Calculated properties

1. orthorhombic Ni<sub>3</sub>Co<sub>3</sub>FeMn (space group Cmmm, orthorhombic): vdW-DF2 electronic DOS in a window of about ±0.4 eV centered on the Fermi energy 1.276 states/eV per atom, DOS spin polarization near E<sub>F</sub> -24.21 %, largest on-site spin moment 3.045 μ_B, relative energy vs. C2/m ordering 0.529 meV atom⁻¹
2. tetragonal FeMnYGe<sub>2</sub> (space group I-4m2, tetragonal), ε<sub>biax</sub> = +1.5% in the (001) plane: PBEsol+DMFT maximum long-time d-shell magnetic moment in the paramagnetic phase 2.380 μ_B, largest equal-time local magnetic moment of any d shell 2.852 μ_B